Computed values

With DFT (LDA), we obtain for the (110) surface plane of Ba<sub>2</sub>CaO<sub>6</sub>W in Fm-3m, #225 (11.8 Å film) an EA of 2.67 eV.

Calculations on the (110) surface plane of C<sub>3</sub>N<sub>2</sub>Ti<sub>6</sub> in C2/m, #12 (4.3 Å film) with DFT-PBEsol yield a WF of 3.04 eV.

Calculations on the (100) surface of HfGeO4 in P-421m (11.6 Å film) with DFT-PBEsol yield a computed minimum vertical band gap of 2.665 eV.

Calculations on a silicon substitutional on molybdenum (Si<sub>Mo</sub>) in MoO<sub>4</sub>Zn in P2/c, #13 (1 in 4) with DFT-HSE06 (remark: doubtful: two programs disagree under PBEsol) yield a ΔE<sub>sub</sub> of 2.24 eV.

With DFT-HSE06, we obtain for Ag<sub>2</sub>Li<sub>2</sub>P<sub>2</sub>Sr in R-3m, #166 (remark: doubtful: it includes the strain energy of another functional's geometry) an E<sub>f</sub> of -0.70 eV/atom.

Calculations on MgZn2HgSeTe3 in Pm with DFT-PBEsol yield an average nearest-neighbor distance around Zn (CN = 4) of 2.612 Å and an average nearest-neighbor distance around Hg (CN = 4) of 2.773 Å.

With DFT-r2SCAN, we obtain for a neutral tantalum-site vacancy (V<sub>Ta</sub>) (site 2 of 3) in C<sub>6</sub>HfTa<sub>5</sub> in P-3m1, #164 (48-atom cell) an average outward relaxation of the first-neighbor shell around the defect of 0.051 Å and a maximum host-atom displacement of 0.099 Å.

With PET-OMat-S (machine-learned potential), we obtain for the (100) surface plane of IrTaZn<sub>2</sub> in I-4m2, #119 (8.3 Å film) a specific surface energy of 1.74 J m-2.

With DFT (LDA), we obtain for a neutral lanthanum-site vacancy (V<sub>La</sub>) (next to 7 Sn) in AlLa<sub>4</sub>Sn<sub>3</sub> in Pmm2, #25 (32-atom cell, from the pure elements) (remark: doubtful: it includes the strain energy of another functional's geometry) a ΔE<sub>f</sub> of 3.05 eV.

With DFT-r2SCAN, we obtain for C<sub>2</sub>InSnTi<sub>4</sub> in P-6m2, #187 a V/N of 14.9 Å³/atom.

Calculations on the (100) surface plane of CaCo<sub>2</sub>P<sub>2</sub> in P4/nmm, #129 (15.4 Å film) with DFT-r2SCAN yield a specific surface energy of 1.16 J m-2.

Calculations on AlLa<sub>4</sub>S<sub>2</sub>Sb in P2/m, #10 with DFT-HSE06 yield a computed bandgap energy of 0.00 eV.

With PBEsol+DMFT, we obtain for Ge<sub>2</sub>NSc<sub>2</sub>V<sub>2</sub> in I4/mmm, #139 a maximum PM-phase persistent d-shell moment of 0.443 Bohr magnetons and a max. d-shell μ<sub>inst</sub> of 1.888 Bohr magnetons.

With HSE06+D3(BJ), we obtain for neutral antisite antimony on the bismuth sublattice (Sb<sub>Bi</sub>) (site 1 of 3) in Bi<sub>3</sub>SbSe<sub>3</sub>Te<sub>3</sub> in Cm, #8 (30-atom cell) a computed largest E<sub>g</sub> near the Fermi energy of 0.704 eV and a computed energy separation between the highest filled and lowest empty states of 0.704 eV.

Calculations on the (001) surface plane of orthorhombic BaCu<sub>2</sub>S<sub>2</sub> (15.3 Å film) with DFT-r2SCAN yield an EA of 2.02 eV.

Calculations on thortveitite-type Ge<sub>2</sub>In<sub>2</sub>O<sub>7</sub> with HSEsol yield a computed largest E<sub>g</sub> near the Fermi energy of 3.767 eV and a computed energy separation between the highest filled and lowest empty states of 3.767 eV. In experiments on it, the band gap is 4.43 eV.

With HISS, we obtain for an oxygen substitutional on fluorine (O<sub>F</sub>) (site 2 of 6) in a sheet of Bi<sub>2</sub>F<sub>12</sub>Zn (8.33% O) a computed energy separation between the highest filled and lowest empty states of 5.174 eV, a total magnetic moment per cell of 1 Bohr magnetons and a largest atomic spin magnetic moment of 0.912 Bohr magnetons.

With DFT-r2SCAN, we obtain for NiPd<sub>2</sub>Te<sub>4</sub> in C2/m, #12 an E<sub>f</sub> of -0.28 eV/atom.

Calculations on the (010) surface plane of Au<sub>3</sub>Pd<sub>4</sub>Sn<sub>2</sub> in C2/m, #12 (4.1 Å film) with DFT-r2SCAN yield a mean nearest-neighbor separation of 2.719 Å, a height difference between the highest and lowest nuclei in the film of 2.179 Å and a shortest nearest-neighbor distance of 2.679 Å.

Calculations on a (101) slab of PtV<sub>8</sub> (about 11 Å thick ({310} on the underlying cubic axes), with Ta for the outermost V) with HSEsol (remark: doubtful: this k-mesh is coarse for a metal) yield a WF of 3.91 eV.

Calculations on the (010) surface plane of ordered Mg<sub>0.25</sub>Cd<sub>0.75</sub>S<sub>0.25</sub>Se<sub>0.75</sub> in Cm, #8 (8.5 Å film) with TASK yield an EA of 3.03 eV.

With DFT-r2SCAN, we obtain for the (110) surface plane of AuCu in Pm-3m, #221 (4.3 Å film) a specific surface energy of 1.15 J m-2.

With DFT-PBEsol, we obtain for the (100) surface plane of orthorhombic FeO<sub>3</sub>Y (11.1 Å film) a specific surface energy of 1.12 J m-2.

With r2SCAN+D3(BJ), we obtain for AgAlSe<sub>2</sub>SiTe<sub>2</sub> in C2, #5 (remark: doubtful) a harmonic average of the effective mass of holes over crystal directions of 0.990 m_e.

Calculations on a (101) slab of CoNb<sub>2</sub> (about 10 Å thick, with Fe for the outermost Co) with SG4 yield a density of states N(E) averaged over approximately E<sub>F</sub> ± 0.2 eV of 1.209 states/eV per atom.

Calculations on a lutetium dopant on an antimony site (site 1 of 3) in hexagonal Sb2Te in P-3m1 (1 in every 24 substituted) with rVV10 yield a ΔE<sub>sub</sub> of -0.90 eV.

Calculations on ordered In<sub>0.2</sub>Ga<sub>0.4</sub>Al<sub>0.4</sub>P in I-4m2, #119 with DFT-HSE06 yield a computed minimum vertical band gap of 2.082 eV.

With EAM (force field), we obtain for Cu<sub>2</sub>Pt<sub>3</sub>W in P4/mmm, #123 (remark: doubtful: it relaxed to a cell whose proportions differ from the given one's by over 8%) a bulk elastic modulus of 192 GPa.

With DFT-HSE06, we obtain for the (11-20) surface plane of AgCo<sub>3</sub>Ir<sub>2</sub> in P3m1, #156 (5.3 Å film) (remark: doubtful: the run may have ended in a false, metastable or unconverged electronic or spin state) a density of states N(E) averaged over approximately E<sub>F</sub> ± 0.2 eV of 0.349 states/eV per atom and an electron spin polarization in an energy window around E<sub>F</sub> of -29.05 %.

With DFT-HSE06, we obtain for the (010) surface plane of AsBi<sub>3</sub>Te<sub>3</sub> in P2<sub>1</sub>/m, #11 (8.6 Å film) a computed minimum vertical band gap of 0.440 eV.

With r2SCAN+rVV10, we obtain for ordered TiTa<sub>0.5</sub>Nb<sub>0.5</sub>Al<sub>5</sub>Hg in Pmm2, #25 (far pair) a density of states N(E) averaged over approximately E<sub>F</sub> ± 0.4 eV of 0.461 states/eV per atom.

With DFT-PBEsol, we obtain for a (010) slab of Co<sub>5</sub>Fe (about 10 Å thick, with Ni for the outermost Co) a WF of 4.82 eV.